Simulation summary

[DD-PBE0 on HSE06 geometries] HfO2 [Pca21], F on O's site next to Sr on Hf's site, charge 0, spin 1/2, on the O site with 3 Hf at a mean 2.10 Å, about C1 symmetry, nucleus: Sr with 7 O at 2.31 to 3.04 Å and 1 F at 2.44 Å, part of the defect, 2.33 Å from the atom with the most spin (remark: this charge is never the stable one; the electron may be partly the host's own): CQ(⁸⁷Sr) = -72.0 MHz, spin density integrated over the atom's Voronoi cell = 0.022 electrons